Simulation summary

Crystal, Space group, System, Theory, Remark, ΔE_sub [eV]
Sr3GeO, Imma, "substitutional Si impurity at the Ge site (Si_Ge), 1 of 8 replaced", SevenNet-l3i5 (machine-learned potential), -, 0.55
W3TaS5Se3, P3m1, "substitutional Nb impurity at the W site (Nb_W) (site 1 of 3), 1 of 9 replaced", rVV10, -, -1.13
AlCuTe2, I-42d, "substitutional Ge impurity at the Cu site (Ge_Cu), 1 of 8 replaced", SOGGA, -, 2.32
Ag3NaS2, Fd-3m, "substitutional Cu impurity at the Ag site (Cu_Ag), 1 of 12 replaced", MACE-MPA-0 (machine-learned potential), -, -0.12
Al2GaZnMg, I4mm, "substitutional Li impurity at the Mg site (Li_Mg), 1 of 5 replaced", DFT-HSE06, -, -0.27
Zn3Cu2Nb, P4/mmm, "substitutional Cd impurity at the Zn site (Cd_Zn) (14-fold site), 1 of 12 replaced", DFT-r2SCAN, -, 0.52
Ni4TiP2, P42/mnm, "substitutional As impurity at the P site (As_P), 1 of 8 replaced", DFT-PBEsol, -, 1.13
Ni7PdGe4, Pm, "substitutional Cu impurity at the Ni site (Cu_Ni) (site 2 of 7), 1 of 14 replaced", DFT-HSE06, -, 0.57
PdScY, P31m, "substitutional Zn impurity at the Sc site (Zn_Sc), 1 of 9 replaced", DFT-PBEsol, -, -0.35
stannite SnZnAg2S4, -, "substitutional Au impurity at the Ag site (Au_Ag), 1 of 8 replaced", DFT-PBEsol, -, 0.52
Ag5In, R3m, "Hg substituting for In, 1 in 4", DFT-PBEsol, doubtful, -0.11
In8AuLa2, P4/mmm, "substitutional Pd impurity at the Au site (Pd_Au), 1 of 4 replaced", r2SCAN+SOC, -, -0.80
In3MoZr4, P4/mmm, "substitutional Hf impurity at the Zr site (Hf_Zr) (13-fold site), 1 of 16 replaced", DFT-HSE06, -, 0.03
MgYCu4, F-43m, "Au substituting for Cu, 1 in 16", r2SCAN-L, doubtful: it includes the strain energy of another functional's geometry, -0.54
clausthalite (PbSe), -, "substitutional Zr impurity at the Pb site (Zr_Pb), 1 of 16 replaced", DFT-r2SCAN, doubtful, -0.58
inverse Heusler Mn2CoGe, F-43m, "Pb substituting for Ge, 1 in 8", DFT-r2SCAN, doubtful, 1.46
SrNb2V2O11, Cm, "Ta substituting for V (site 1 of 2), 1 in 4", DFT-r2SCAN, -, -0.89
TlKRb2Br4, P2/m, "substitutional Te impurity at the Br site (Te_Br) (next to 2 K, 3 Rb and 1 Tl), 1 of 16 replaced", TM, doubtful: it includes the strain energy of another functional's geometry, 2.99
TiSi2-type Al2Ru, -, "substitutional Te impurity at the Ru site (Te_Ru), 1 of 8 replaced", DFT-r2SCAN, -, 6.72
PH4I, P4/nmm, "substitutional Sn impurity at the P site (Sn_P), 1 of 8 replaced", DFT (LDA), doubtful: it includes the strain energy of another functional's geometry, 3.09
antiperovskite CuCo3N, -, "substitutional B impurity at the N site (B_N), 1 of 8 replaced", DFT-PBEsol, -, 1.09
β-Ga2Se3, -, "substitutional Ni impurity at the Ga site (Ni_Ga) (site 2 of 2), 1 of 12 replaced", DFT-r2SCAN, -, 1.83
Zn2Cd2MgO5, I-4m2, "substitutional Hg impurity at the Zn site (Hg_Zn), 1 of 10 replaced", DFT-r2SCAN, -, 2.82
FeSi-type RuSi, P213, "substitutional vanadium impurity at the Ru site, 1 of 16 replaced", DFT-HSE06, -, 0.34